DFT results

| Crystal | System | Functional | Vacuum work function [eV] |
|---|---|---|---|
| hexagonal Fe₃Sn | (101̄0) slab | DFT (r2SCAN) | 4.5 |